First-principles data

Q: What does r2SCAN with HSE06 band edges give for a substitutional Fe impurity at the Zr site (FeZr) in t-ZrO2 (remark: less sure for a partly filled d or f shell; a charge may not be stable; the host's gap may be too narrow; this method missed its lab check)?
A: The (+/0) charge transition level above the VBM is 1.44 eV, the (+/0) charge transition level below the CBM is 4.27 eV, the (0/−) charge transition level above the VBM is 1.52 eV, the (0/−) charge transition level below the CBM is 4.18 eV, the (2−/4−) charge transition level above the VBM is 5.60 eV and the (2−/4−) charge transition level below the CBM is 0.11 eV.

Task: estimate the HSE result for a substitutional S impurity at the O site (SO) in corundum-type Ga2O3 (remark: a charge may not be stable; the host's gap may be too narrow).
Answer: (5+/4+) charge transition level above the VBM 1.44 eV and (5+/4+) charge transition level below the CBM 3.20 eV

Q: What does HSE06 ΔSCF on r2SCAN+rVV10 geometries give for a surface Hf atom (bonded to 6 O, and to Cl of the adsorbate; 1.1 Å below the adsorbate-free surface's top heavy atom) beside reacted AlCl3 (split into AlCl2 (on Hf and O) and Cl (on Hf)) on bare (001) surface of monoclinic HfO2 (coverage 0.95 per nm²) (remark: its lab check passed, but had no case like this; the surface is metastable, as it has a lower form; its calibration, in a metal, may not carry over; other products may be lower; less sure for a transition metal in a compound)?
A: The BE(Hf 4f7/2) relative to E_vac of the surface prior to adsorption (single-line experimental calibration) is 22.24 eV.

Task: estimate the LAK with a full core hole on r2SCAN geometries result for an O atom (neighbours Ga at 1.82 Å (which has 4 O), Zn at 1.90 Å (4 O), Zn at 1.94 Å (4 O)) in amorphous phase of InGaZnO4 (3 K/ps quench) (defect-free, quenched sample 7, 1 eV broadening, energy scale calibrated to ZnO's measured peak) (remark: such values missed their lab check; a learned potential made the glass).
Answer: onset energy of the oxygen K-edge NEXAFS spectrum at the 0.25 Mb level 532.33 eV, O K-edge XAS intensity-weighted average energy (IWAE, 528–548 eV) 538.80 eV, 1st peak energy in O K-XANES (of 2 peaks) 534.0 eV and photon energy of O K-edge absorption peak 2 of 2 542.5 eV

Q: What does HSE give for a V_O complex with 2 N replacing 2 neighboring O, near the a-SiO2/a-InGaZnO4 interface (0.3 Å into the amorphous SiO2 from interface 1) (remark: one site in one model; involves a charge at which two N have bonded as N2 or its anion; the defect moves or rebonds away from this site)?
A: The total spin magnetic moment (q = +3) is 1 μB and the max. Hirshfeld spin per atom (N, q = +3) is 0.56 μB.

Task: estimate the rev-vdW-DF2 on r2SCAN+rVV10 geometries result for the reaction Si-Si + CH3OH → Si-OCH3 + H-Si of one molecule with one Si-Si bond in amorphous Si:H at 10 at.% H concentration (cell composition H12Si108) (at one 2.29 Å bond picked as typical, with the attacked Si bonded to 2 H and 2 Si, and the leaving Si to 4 Si at angles of 101°, 103° and 132° to the bond) (remark: the same calculation in r2SCAN+rVV10 missed its lab check on reaction energies; a learned potential made the glass; other bonds change too; some cells of the glass have a lower form; the attacked bond doesn't fully break).
Answer: reaction energy relative to the gas-phase molecule and the pristine glass (negative = exothermic) 1.63 eV

Task: estimate the r2SCAN+rVV10 result for the band of the bend of CH bonded to two C and Ru (mixed with the C-C stretch of CH bonded to two C and Ru; the 3rd highest in wavenumber of 6 such; 2 modes per cell) at the reacting site after the step RuCp2 → Ru(C5H5)* + C5H5* on Mo(110) with no preadsorbed species (1.1 nm² cell) (remark: not checked against measurements; the product may have lower forms).
Answer: infrared intensity per cell for polarization perpendicular to the surface 0.2 km/mol

Q: What does HSE give for a defect pair of a substitutional O impurity at the As site and a substitutional Si impurity at the As site (OAs–SiAs) in zinc blende GaAs (#216) (charge -1, spin 1/2, about C1 symmetry, nucleus: Ga with 4 As at 2.44 to 2.46 Å, 4.03 Å from the atom with the most spin) (remark: this charge is never the stable one; the isotropic part lacks core polarization)?
A: The ⁶⁹Ga A-tensor eigenvalue of least magnitude is 135 MHz, the ⁶⁹Ga principal hyperfine coupling constant (second largest in magnitude) is 137 MHz and the largest-magnitude principal value of the ⁶⁹Ga hyperfine tensor is 153 MHz.

Q: What does ωB97M-V/C-PCM//B3LYP-D4 with no outer waters and a literature proton hydration energy give for the electrode reaction [Ru(HO2)3(H2O)3]⁺ + e⁻ = [Ru(HO2)3(H2O)3] in aqueous solution (ligand, in any protonation state: peroxide) (remark: the same calculation in ωB97M-V/SMD missed its lab check; a structure keeps a stray imaginary mode)?
A: The standard half-cell reduction potential versus SHE is 0.88 V.

Task: estimate the rev-vdW-DF2 result for the reaction Hf(CH3)(Cp)* → Hf(Cp)* + CH3* on Hf/N-terminated HfN(100) (remark: this method missed its lab check).
Answer: forward barrier E_a,fwd, referenced to the adsorbed reactant 1.29 eV

Task: estimate the HSE result for interstitial O in amorphous In-Zn-O with an In/Zn atomic ratio of 5/1 (remark: a learned potential made the glass; not checked against measurements; it may sooner change its charge at most sites; a lower hop is often missed).
Answer: standard deviation over sites of the lowest single-hop barrier (charge -2, the spare oxide ion moves on) 0.33 eV and standard deviation over sites of the lowest single-hop barrier (charge 0, the O-O bond passes to another pair of O) 0.20 eV

Task: estimate the r2SCAN+rVV10//rev-vdW-DF2 result for atomic F adsorbed on Ir(111) precovered with 5.8 O per nm² (1.03 nm² cell) (remark: the same calculation in rev-vdW-DF2 missed its lab check on clean surfaces).
Answer: E_ad (negative = bound) -3.60 eV and change in adsorption energy relative to the clean surface (positive = weaker binding) -0.08 eV

Q: What does r2SCAN ΔSCF on r2SCAN+rVV10 geometries give for an N atom (bonded to 2 C and Hf) of intact adsorbed Hf(NMe2)4 on hydroxylated MgO(111), with 13.1 bridging OH per nm² (coverage 1.09 per nm²) (remark: its lab check passed, but had no case like this)?
A: The BE(N 1s) relative to E_vac of the surface prior to adsorption (single-line experimental calibration) is 400.42 eV.

Task: estimate the r²SCAN result for an O atom (bonded to 2 Ga and 1 Zn; to 3 Ga and 1 Zn without the defect; 2.68 Å from the defect) at an O vacancy (charge 0; the missing O was bonded to 1 In, 1 Ga and 1 Zn; nearest metals In at 2.3 Å, Zn at 2.3 Å, Ga at 2.6 Å, Ga at 2.6 Å and Zn at 3.2 Å) in amorphous In-Ga-Zn oxide (In:Ga:Zn = 1:4:1) (remark: not checked against measurements; a learned potential made the glass; it may ionize in a larger cell; includes a lasting rearrangement of the glass; with the core hole its sign may differ).
Answer: initial-state oxygen 1s core-electron binding energy minus its mean value in the film without defects -0.05 eV and initial-state chemical shift of the O 1s XPS binding energy from the same atom's defect-free value 0.11 eV

Task: estimate the HSE06 ΔSCF on r2SCAN geometries result for an O atom (of a hydroxyl; neighbours Ga at 1.89 Å (which has 4 O), Zn at 2.10 Å (3 O), Zn at 2.44 Å (5 O); H at 0.995 Å; 1.0 Å from the defect) at an O vacancy holding two H (charge +2; as one H on metal and a hydroxyl; the missing O was bonded to 4 Zn; nearest metals Zn at 1.9 Å, Zn at 2.0 Å, Zn at 2.4 Å, Zn at 2.7 Å and Zn at 3.5 Å) in amorphous ternary oxide containing gallium and zinc in a mole ratio of 1 to 5 (remark: a learned potential made the glass; without the cell's charged background, about 0.2 eV higher per unit of positive charge).
Answer: O 1s chemical shift in binding energy, referenced to the average of all O sites in the defect-free film 1.60 eV

Task: estimate the r2SCAN on HSE06 geometries result for a substitutional Ag impurity at the Sn site (AgSn) in rutile SnO2 (#136) (charge -1, spin 1, about D2h symmetry, nucleus: O with 3 Sn at 2.04 to 2.08 Å, 4.69 Å from the atom with the most spin, mean of 2 alike) (remark: in a test radical the isotropic part was over 25% off the all-electron value).
Answer: isotropic hyperfine interaction with the oxygen-17 nucleus -7.12 MHz and anisotropic part b of the ¹⁷O hyperfine interaction (A∥ = a_iso + 2b) -1.56 MHz